First-principles data

PBEsol predicts that BaCuGe₂ (space group R3̄m) (remark: doubtful: the average over energy may be far from the value at the Fermi level itself, and can even change the other way) has a density of states within about 0.2 eV of the Fermi level of 0.340 states/eV per atom.

WC predicts that AgIr7 (space group P4/mmm) (-1.5% biaxial strain in the (110) plane) has a density of states within about 0.2 eV of the Fermi level of 0.860 states/eV per atom.

PBEsol predicts that Nb₂Cu₃ (space group Immm) (on the lattice of Nb2Pd3) has a density of states within about 0.2 eV of the Fermi level of 0.796 states/eV per atom.

PBEsol predicts that NbRuRhPt (space group Pmmm) (on the lattice of MoRuRhPt) has a density of states within about 0.2 eV of the Fermi level of 0.508 states/eV per atom, a mean Fermi velocity of 5.438 10⁵ m/s, a Drude plasma energy (mean over directions) of 5.661 eV and a resistivity times mean free path, ρλ (mean over directions) of 9.846 10⁻¹⁶ Ω m².

LDA (VWN) gives YAg₂Al₃ (space group P6/mmm) a density of states within about 0.2 eV of the Fermi level of 0.269 states/eV per atom.

AM05 gives ordered In₂S₀.₅Se₀.₅ (space group C2/m) (+1% biaxial strain in the (001) plane) a density of states within about 0.2 eV of the Fermi level of 0.296 states/eV per atom.

LDA gives ZrPtGa (space group P6₃/mmc) (+0.75% uniaxial strain along [11-20]) a density of states within about 0.2 eV of the Fermi level of 0.506 states/eV per atom, an energy relative to the unstrained cell of 0.695 meV/atom and a uniaxial stress, positive in tension of 1.596 GPa.

rev-vdW-DF2 gives PdCuGa4 (space group P4/mmm) a density of states within about 0.2 eV of the Fermi level of 0.314 states/eV per atom.

r2SCAN predicts that NiCu₂Sn (space group P4/mmm) has a density of states within about 0.2 eV of the Fermi level of 0.414 states/eV per atom, a mean Fermi velocity of 7.605 10⁵ m/s, a shear modulus (Hill average) of 53.70 GPa, a Young's modulus (Hill average) of 143.6 GPa, an elastic constant C11 of 195.2 GPa and an elastic constant C12 of 139.6 GPa.

OFR2 gives Mo₂VRh (space group P4/mmm) (on the lattice of Ta2VRh) a density of states within about 0.2 eV of the Fermi level of 1.150 states/eV per atom and a mean Fermi velocity of 2.828 10⁵ m/s.

HLE17 gives TiHgSe2 (space group R3m) a density of states within about 0.2 eV of the Fermi level of 0.330 states/eV per atom and a mean Fermi velocity of 2.970 10⁵ m/s.

LDA gives TiSeTe (space group P3̄m1) a density of states within about 0.2 eV of the Fermi level of 0.431 states/eV per atom.

optB86b-vdW gives BaPt4Cd (space group F-43m) a density of states within about 0.2 eV of the Fermi level of 0.746 states/eV per atom.

r2SCAN gives Pd₄ZnGaP (space group P4/mmm) (remark: doubtful) a density of states within about 0.2 eV of the Fermi level of 0.545 states/eV per atom.

PBEsol predicts that V₆GaSb (space group Pm3̄) (on the lattice of V6SnSb) has a density of states within about 0.2 eV of the Fermi level of 1.685 states/eV per atom.

r2SCAN+SOC predicts that BaCuAlSi₂ (space group I4̄m2) (-0.8% uniaxial strain along [001]) has a density of states within about 0.2 eV of the Fermi level of 0.198 states/eV per atom, an energy relative to the unstrained cell of 0.334 meV/atom and a uniaxial stress, positive in tension of -0.824 GPa.